Calculated properties

Q: What does PBEsol give for CuHg2BS4 [I-4]?
A: The mean atomic volume is 18.7 Å3/atom.

Q: What does PET-OMAD-S (machine-learned potential) give for Pt₃GeBi₅ [P31m]?
A: The mean atomic volume is 24.4 Å3/atom.

Q: What does PET-MAD-S 1.6 (machine-learned potential) give for SnSeTe [Pnma]?
A: The mean atomic volume is 34.6 Å3/atom.

Q: What does PBEsol give for AlCu₄WTi₂ [P2₁/m]?
A: The mean atomic volume is 13.6 Å3/atom.

Q: What does MEAM (force field) give for NiCoMn₂ [I4̄m2]?
A: The mean atomic volume is 11.6 Å3/atom.

Q: What does HSE06 give for Li4MgZnCd2As4 [I-42m]?
A: The mean atomic volume is 19.5 Å3/atom.

Task: estimate the SevenNet-l3i5 (machine-learned potential) result for Y₂BaSe₃ [C2/m].
Answer: mean atomic volume 27.6 Å3/atom

Q: What does PET-OMAD-S (machine-learned potential) give for Al₃PtRhRu [Amm2]?
A: The mean atomic volume is 13.4 Å3/atom.

Task: estimate the r²SCAN+D4 result for Ga2PAs [P21/m].
Answer: mean atomic volume 21.4 Å3/atom

Task: estimate the MACE-MPA-0 (machine-learned potential) result for BaCaSb [P4/nmm].
Answer: mean atomic volume 37.1 Å3/atom

Q: What does PET-OMat-S (machine-learned potential) give for AuPd₃Lu [Cm]?
A: The mean atomic volume is 17.3 Å3/atom.

Task: estimate the MACE-MPA-0+D3(BJ) (machine-learned potential) result for CaRbCsH₄ [Cmcm].
Answer: mean atomic volume 21.3 Å3/atom